PBEsol gives a lone Pt adatom on stepped Ti(0001) at the B step (triangular microfacet) a first-neighbour Ti distance at the step foot of 2.51 Å and an absolute value of the Hirshfeld magnetic moment at the step's foot of 0.00 Bohr magnetons.

r2SCAN with HSE06 band edges gives Nb on the Al site (Nb$_{Al}$) in ordered Ga$_{0.125}$Al$_{0.875}$N in Cm (alloy with ordered site occupancy, 4b crystallographic site with 4 adjacent nitrogen atoms, 1.89 Å away on average) (remark: less sure for a partly filled d or f shell; the host's gap may be too narrow) a (+2/+1) thermodynamic transition level above the valence band edge of 2.86 eV, a (+2/+1) thermodynamic transition level below the conduction band edge of 2.37 eV, a (+1/0) thermodynamic transition level above the valence band edge of 3.60 eV and a donor ionization energy (+1/0) of 1.62 eV.

r2SCAN+rVV10 gives the reaction O-H* + O-TaCl4* → (O)2TaCl3* + HCl (later ligand exchange; following O-H* + TaCl5 → O-TaCl4* + HCl; the grafted Ta is bonded to one O and two OH of the surface) on OH-terminated α-Al$_2$O$_3$(0001) with a bridging-OH coverage of 15.3 per nm² (surface cell area 1.37 nm²) a Bader charge of the reacting Ta atom at the transition state of 2.80 e and a Bader charge of the reacting Cl atom at the transition state of -0.59 e.

transition-state theory on RPBE//r2SCAN+rVV10 gives the reaction GeH3SiH3(g) → GeH2SiH3* + H* (dissociative adsorption) at the two atoms of one dimer (bare Si and bare Si) on (2×1)-reconstructed Si(001) slab with the remaining surface sites capped by Cl atoms (2.36 nm² surface cell) (remark: r2SCAN+rVV10 missed its lab check on barriers) a log10 of the barrier-crossing rate in s⁻¹ per vacant site from the gas phase at 400 °C and 1 Torr of -1.1, a log10 of the barrier-crossing rate in s⁻¹ per vacant site from the gas phase at 600 °C and 1 Torr of -0.4, a log10 of the barrier-crossing rate in s⁻¹ per vacant site from the gas phase at 800 °C and 1 Torr of 0.0 and a log10 of the barrier-crossing rate in s⁻¹ per vacant site from the gas phase at 1000 °C and 1 Torr of 0.3.

DD-PBE0 on HSE06 geometries gives a Hf–Hf defect pair (Hf$_{Al}$–Hf$_{Al}$) in wurtzite AlN in P6$_3$mc (charge +1, spin 1/2, about Cs symmetry, nucleus: Al with 4 N at 1.86 to 1.90 Å, 3.15 Å from the atom with the most spin, mean of 2 alike) an aluminum-27 nuclear quadrupole coupling eQV_zz/h of -3.65 MHz and a Voronoi spin population of the atom of 0.005 electrons.

r2SCAN+rVV10 on rev-vdW-DF2 geometries gives an ordered monolayer of the phosphonic acid C18H39O3P (R-PO(OH)2 → RPO3H* + ½ H2, R = octadecyl) on bare W(110) (remark: not checked against measurements; a small difference, which magnifies errors) a differential reaction energy per molecule from 3.54 to 4.04 molecules/nm² (negative = favorable) of -5.2 eV and a differential reaction energy per molecule from 4.04 to 4.72 molecules/nm² (negative = favorable) of -5.5 eV.

B3LYP-D4/C-PCM gives the first intermediate in the aqueous cleavage of the Si-N bond of Si(NH2)F2-N(SiH3)2 (a cluster model of silicon nitride) by OH⁻ with N(CH3)4⁺ (3 further explicit waters, etchant at 1 mol/L, its parts already together, associative path; at this point: adduct) a r(Si–N_leaving) of 1.762 Å, a length of the new Si-O bond of 1.692 Å and an angle subtended at the central atom by the added group and the leaving group of 117 degrees.

r2SCAN on HSE06 geometries predicts that Ir in an interstitial position (Ir$_{i}$) in beta-Si$_3$N$_4$ in P6$_3$/m (charge -2, spin 1/2, about C3h symmetry, nucleus: Si with 4 N at 1.73 to 1.75 Å, 3.09 Å from the atom with the most spin, mean of 6 alike) (remark: this charge is never the stable one) has a Voronoi spin population of the atom of 0.000 electrons.